HSE06 predicts that Mg on Hf's site next to Sn on Hf's site in monoclinic HfO2 (P21/c) (charge -1, spin 1/2, about C1 symmetry, nucleus: Mg with 6 O at 2.01 to 2.25 Å, part of the defect, 2.17 Å from the atom with the most spin) (remark: this charge is never the stable one) has a ²⁵Mg nuclear quadrupole coupling constant of 4.95 MHz, a η of 0.10, an integrated spin magnetization in the atom's Voronoi volume of -0.004 electrons, an atomic s spin population ρ_s (PAW sphere) of -0.001 electrons and a p-orbital spin population in the atom's PAW sphere of -0.001 electrons.

r2SCAN on HSE06 geometries gives a Cu_Mg center in periclase (magnesium oxide) (charge 0, spin 1/2, about D4h symmetry, nucleus: Mg with 6 O at 2.06 to 2.11 Å, 4.22 Å from the atom with the most spin, mean of 4 alike) a ²⁵Mg nuclear quadrupole coupling constant of -1.92 MHz and an integrated spin magnetization in the atom's Voronoi volume of 0.002 electrons.

HSE06 predicts that the Si_Al–Mg_Al center in corundum (alumina) (charge +1, spin 1/2, about C1 symmetry, nucleus: Mg with 6 O at 1.93 to 2.33 Å, part of the defect, 2.33 Å from the atom with the most spin) has a ²⁵Mg nuclear quadrupole coupling constant of 9.86 MHz, a η of 0.28, an integrated spin magnetization in the atom's Voronoi volume of 0.004 electrons, an atomic s spin population ρ_s (PAW sphere) of -0.001 electrons and a d-projected spin magnetization within the atom's PAW sphere of 0.001 electrons.

r2SCAN on HSE06 geometries predicts that vanadium at the Si position adjacent to Mg at the Si position in 4H-silicon carbide (4H polytype, charge -2, spin 1/2, on the quasi-cubic site of Si and the quasi-cubic site of Si, about C1 symmetry, nucleus: Mg with 4 C at 2.08 to 2.11 Å, part of the defect, 3.04 Å from the atom with the most spin) has a ²⁵Mg nuclear quadrupole coupling constant of 4.46 MHz and an integrated spin magnetization in the atom's Voronoi volume of -0.004 electrons.

r2SCAN on HSE06 geometries gives the Mg_Si–Hf_Si center in low quartz (silica) (charge -1, spin 1/2, about C1 symmetry, nucleus: Mg with 4 O at 1.83 to 2.03 Å, part of the defect, 2.03 Å from the atom with the most spin) (remark: HSE06, which gave the structure, may spread the hole too far) a ²⁵Mg nuclear quadrupole coupling constant of -21.8 MHz and an integrated spin magnetization in the atom's Voronoi volume of -0.006 electrons.

DD-PBE0 on HSE06 geometries predicts that La on Hf's site next to Mg on Hf's site in HfZrO4 (Pc) (polar orthorhombic phase, Hf and Zr in alternate (001) planes, charge 0, spin 1/2, about C1 symmetry, nucleus: Mg with 6 O at 2.00 to 2.27 Å, part of the defect, 3.09 Å from the atom with the most spin) (remark: a lower, rearranged state exists) has a ²⁵Mg nuclear quadrupole coupling constant of 9.37 MHz and an integrated spin magnetization in the atom's Voronoi volume of 0.001 electrons.

HSE06 predicts that the Mg_C–Ge_C center in diamond (carbon) (charge -1, spin 1/2, about Cs symmetry, nucleus: Mg with 9 C at 1.81 to 2.22 Å and 1 Ge at 2.25 Å, part of the defect, 1.81 Å from the atom with the most spin) has a ²⁵Mg nuclear quadrupole coupling constant of -17.2 MHz, a η of 0.35, an integrated spin magnetization in the atom's Voronoi volume of 0.022 electrons, an atomic s spin population ρ_s (PAW sphere) of -0.002 electrons, a p-orbital spin population in the atom's PAW sphere of 0.009 electrons and a d-projected spin magnetization within the atom's PAW sphere of 0.017 electrons.

DD-PBE0 on HSE06 geometries gives Mg on In's site next to Mg on In's site in bixbyite In2O3 (Ia-3) (charge -1, spin 1/2, on the In site with 6 O at a mean 2.18 Å and the In site with 6 O at a mean 2.19 Å, about C1 symmetry, nucleus: Mg with 6 O at 2.10 to 2.18 Å, part of the defect, 2.1 Å from the atom with the most spin) (remark: this charge is never the stable one; the sign means little, as η is near 1) a ²⁵Mg nuclear quadrupole coupling constant of 4.31 MHz.